DFT results

compound, symmetry, system, functional, remark, principal ⁶⁹Ga hyperfine value (smallest in size) [MHz], principal ⁶⁹Ga hyperfine value (middle in size) [MHz], principal ⁶⁹Ga hyperfine value (largest in size) [MHz]
beta-Ga₂O₃, "C2/m, no. 12", "defect pair of a Ga vacancy defect and O-site N (VGa–NO), charge -1, spin 1/2, on the Ga site with 4 O at a mean 1.84 Å and the O site with 3 Ga at a mean 1.87 Å, about C1 symmetry, nucleus: Ga with 6 O at 1.93 to 2.05 Å, 2.9 Å from the atom with the most spin", DFT-HSE06, this charge is never the stable one; the isotropic part lacks core polarization, 13.5, 13.6, 20.6
hexagonal GaN, -, "defect pair of interstitial N and a H interstitial defect (Nᵢ–Hᵢ), charge +1, spin 1/2, about C1 symmetry, nucleus: Ga with 4 N at 1.89 to 1.99 Å, 2.73 Å from the atom with the most spin", DFT-HSE06, the isotropic part lacks core polarization, 53.4, 55.7, 98.8
InGaZnO4, P2/m, "Re on Ga's site, Ga and Zn ordered in rows, charge +3, spin 1/2, about Cs symmetry, nucleus: Ga with 4 O at 1.84 to 1.93 Å, 3.29 Å from the atom with the most spin", DFT-HSE06, the isotropic part lacks core polarization, 59.8, 60.5, 70.6
zinc blende GaAs, "F4̄3m, no. 216", "Ga vacancy defect (VGa), charge -1, spin 1, about C3v symmetry, nucleus: Ga with 4 As at 2.46 to 2.48 Å, 2.46 Å from the atom with the most spin, mean of 6 alike", DFT-HSE06, probably depends on the cell's size; the isotropic part lacks core polarization, -1.82, -13.1, -14.6
zinc blende GaP, -, "interstitial P (Pᵢ), charge 0, spin 1/2, about Cs symmetry, nucleus: Ga with 4 P at 2.36 to 2.37 Å, 5.42 Å from the atom with the most spin, mean of 2 alike", DFT-HSE06, the isotropic part lacks core polarization, 20.6, 20.8, 29.6